Calculations on the gas-phase reaction SiCl2(OiPr)2 → SiCl2(OiPr) + OiPr with a collision-limit estimate on CCSD(T)//PBE0-D3(BJ) (remark: not checked against measurements) yield a log10(k∞,max/s⁻¹) at 200 °C of -36.1, a log10(k∞,max/s⁻¹) at 300 °C of -26.1 and a log10(k∞,max/s⁻¹) at 400 °C of -19.0.

With HSE06-D3(BJ) on r2SCAN+rVV10 geometries, we obtain for a single B atom on freestanding 1L h-BN with one V_N defect (the relaxed defect's two sides differ, and one is called the upper) (remark: r2SCAN+rVV10 missed the one such barrier measured; only between two bound sites, not for getting free; leaving the opening costs more; changing places with one of the sheet's atoms may be far easier; partly strain, at r2SCAN+rVV10's lattice constant) a barrier to pass through the sheet from where it lands (from above) of 0.12 eV and a barrier to pass through the sheet from where it lands (from below) of 0.12 eV.

Calculations on splitting of Ir(CH2CHCH2)(CO)* into co-products Ir(CO)* and CH2CHCH2* on the (211) face of iridium with harmonic transition-state theory on optB88-vdW//rev-vdW-DF2 (remark: the same calculation in rev-vdW-DF2 missed its lab check on barriers) yield a log10(k1/s⁻¹), forward step, T = 200 °C of 11.0, a log10(k1/s⁻¹), forward step, T = 300 °C of 11.3, a log10(k1/s⁻¹), forward step, T = 400 °C of 11.5 and a base-10 logarithm of the per-site reverse rate constant in s⁻¹ at 300 °C and unit coverages of 7.9.

With r2SCAN on HSE06 geometries, we obtain for an As dopant on a Si site neighboring a Si vacancy in alpha-quartz SiO2 (charge 0, spin 1/2, about C1 symmetry, nucleus: O with 1 O at 1.33 Å and 1 Si at 1.69 Å, part of the defect, 1.33 Å from the atom with the most spin) (remark: in a test radical the isotropic part was over 25% off the all-electron value) an isotropic ¹⁷O hyperfine constant A_iso of -39.6 MHz and an anisotropic ¹⁷O hyperfine coupling constant b (A∥ = a + 2b) of -50.5 MHz.